First-principles data

r2SCAN+rVV10 gives a neutral Ga atom on In's site in H-covered, 2×2-reconstructed InP(001) surface (one H per dimer, 1.39 nm² cell) a d_mean of the Ga–host bonds, Ga in the 2nd atomic layer of 2.42 Å, a mean length of the Ga atom's bonds to the host (in the fourth atomic layer) of 2.36 Å, a mean Ga-host bond distance (Ga in the 6th atomic layer) of 2.39 Å, a mean length of the Ga atom's bonds to the host (in the eighth atomic layer) of 2.38 Å and a mean length of the Ga atom's bonds to the host (in the tenth atomic layer) of 2.39 Å.

r2SCAN+rVV10 predicts that a neutral Ga atom on Ge's site in clean Ge(001)-2×1 (1.28 nm² cell) has a mean Ga-host bond distance (Ga in the 6th atomic layer) of 2.43 Å and a mean length of the Ga atom's bonds to the host (in the ninth atomic layer) of 2.42 Å.

r2SCAN+rVV10 predicts that a neutral Ga atom on Si's site in otherwise bare Si(001)-2×1 surface with a full top layer of Sb atoms (surface cell area 2.36 nm²) (remark: includes a rearrangement of the surface) has a mean length of the Ga atom's bonds to the host (in the third atomic layer (under a dimer row)) of 2.38 Å.

r2SCAN+rVV10 predicts that a neutral Ga atom on Al's site in bare AlN(0001) with a (2×2) Al adatom reconstruction (1.00 nm² surface cell) has a mean length of the Ga atom's bonds to the host (in an adatom's place) of 2.49 Å, a mean length of the Ga atom's bonds to the host (in the top atomic layer (a site that bears an adatom)) of 2.15 Å, a mean length of the Ga atom's bonds to the host (in the top atomic layer (a threefold site)) of 1.94 Å, a mean length of the Ga atom's bonds to the host (in the third atomic layer) of 1.96 Å and a mean length of the Ga atom's bonds to the host (in the fifth atomic layer) of 1.95 Å.

r2SCAN+rVV10 gives a neutral Ga atom on Si's site in adsorbate-free Si(001)-(2×1) (surface cell area 2.36 nm²) a mean length of the Ga atom's bonds to the host (in the ninth atomic layer) of 2.38 Å.